Calculated properties

An O atom (bonded to 1 In and 3 Zn; 3.38 Å from the defect) at an O vacancy holding one H (charge +1; as H on metal; the missing O was bonded to 2 In and 1 Zn; nearest metals In at 2.1 Å, In at 2.1 Å, Zn at 2.7 Å, Zn at 3.6 Å and Zn at 3.6 Å) in amorphous InGaZnO4 of low density (5.53 g/cm³) was studied in r²SCAN (remark: not checked against measurements; a learned potential made the glass; without the cell's charged background, about 0.2 eV higher per unit of positive charge; with the core hole its sign may differ), where its O 1s binding energy shift in the initial-state approximation, relative to the O mean in the pristine film equals 0.37 eV and its initial-state oxygen 1s core-electron binding energy minus that of the same atom without the defect equals 0.25 eV.